Formula & Case & Method & Remark & Result \\
\hline
[Ca(C4H4O6)(OH)(H2O)5]⁻ dissolved in water & pentagonal bipyramidal, singlet, ligand bound by 1 carboxyl O, protonated at alcohol O ×2; ligand, in any protonation state: L-tartrate & B3LYP-D4/C-PCM with 12 explicit outer waters & - & average bond distance between Ca and the carboxyl O of the ligand 2.442 Å; mean Ca–O(hydroxo) distance 2.298 Å; mean Ca–O(water) bond distance 2.496 Å; total number of HBs donated to the outer solvating waters 7; number of hydrogen bonds donated to the solute by outer-shell water molecules 10 \\
bixbyite Dy2O3 & Au_i defect & DD-RSH-CAM & a lower state may be missing; the carriers may be the host's own; a charge may not be stable; this method missed its lab check on levels & zero-phonon line (ZPL) for electron capture at q = +2 4.66 eV; dFC (electron capture, initial charge state +2) 1.65 eV; peak photon energy emitted if electron capture by the +2 charge state is radiative 3.01 eV; spectral width of the emission at T = 300 K (e⁻ capture, initial q = +2) 0.80 eV \\